Calculated properties

We ran harmonic transition-state theory on RPBE//rev-vdW-DF2 on chlorine transfer from adsorbed SiClF to the Si-terminated (10-11) surface of hexagonal MoSi2 to form adsorbed SiF (remark: the surface itself rearranges) and found that its base-10 logarithm of the forward reaction rate constant in s⁻¹ at 200 °C is 6.8, its base-10 logarithm of the forward reaction rate constant in s⁻¹ at 300 °C is 7.8, its base-10 logarithm of the forward reaction rate constant in s⁻¹ at 400 °C is 8.5 and its log10 of the reverse rate coefficient in s⁻¹ per surface site at 300 °C, for unit coverages of the reacting species is 6.3.

We ran RPBE on r²SCAN geometries on slip by [10-1] on (010) in HfSi2 (Cmcm) (between atomic planes 1.55 Å apart, axes c < a < b) (remark: not checked against measurements) and found that its unstable stacking fault energy γ_usf with relaxation only normal to the slip plane is 1306 mJ/m².

We ran B2GP-PLYP-D3(BJ)//ωB97X-D3(BJ) on the gas-phase dissociative electron attachment e⁻ + AcOMe → CH3CO + OCH3⁻ (parent molecule: methyl acetate) (remark: not checked against measurements) and found that its thermodynamic threshold energy at 0 K is 2.68 eV.

When an O atom (bonded to 3 Ga; 2.30 Å from the defect) at interstitial H (charge -1; as a hydroxyl; nearest metals Ga at 2.4 Å, In at 2.5 Å, Ga at 3.0 Å, In at 3.3 Å and Ga at 3.3 Å) in amorphous oxide with a metal composition of In:Ga:Zn = 1:2:1 is calculated with DFT (r2SCAN) (remark: not checked against measurements; a learned potential made the glass; metals trap two of the electrons, and in HSE06 such forms are almost never as stable as charge +1; includes a lasting rearrangement of the glass; without the cell's charged background, about 0.2 eV higher per unit of positive charge; with the core hole its sign may differ), the O 1s binding energy shift without final-state effects, relative to the O average in the defect-free film is 0.62 eV and the initial-state ΔBE(O 1s) vs. the same atom without the defect is -0.20 eV.